Simulation summary

Calculations on the aqueous cleavage of the Si-O bond of Si(OSiH3)2Cl-OSiH3 (a cluster model of SiO2) by water (helped by H3PO4) (3 further explicit waters, etchant at 1 mol/L, associative path) with PBE0-D3(BJ)/SMD//B3LYP-D4 (remark: this method missed its lab check; a structure keeps a stray imaginary mode) yield a ΔG for forming the first intermediate, an adduct, from the separate reactants at 25 °C of 45.6 kJ/mol.
Calculations on the aqueous cleavage of the Si-O bond of SiF3-OSi(CH3)3 (a cluster model of a silylated oxide or low-k film) by F⁻ (3 further explicit waters, etchant at 1 mol/L, associative path) with PBE0-D3(BJ)/SMD//B3LYP-D4 (remark: this method missed its lab check) yield a ΔG for forming the first intermediate, an adduct, from the separate reactants at 25 °C of -7.9 kJ/mol, a Gibbs free energy of TS2 (Si–O bond formation) relative to the separated reactants at 25 °C of 11.8 kJ/mol, a Gibbs free energy of the second intermediate (adduct) relative to the separated reactants at 25 °C of 8.1 kJ/mol, a ΔG(separated reactants → TS3) at 25 °C with 3 H transfers in TS3 of 38.1 kJ/mol, an Int3 adduct free energy vs. free reactants (25 °C) of 15.4 kJ/mol and a ΔG(TS4) vs. separated reactants (Si–O cleavage, 25 °C) of 19.6 kJ/mol.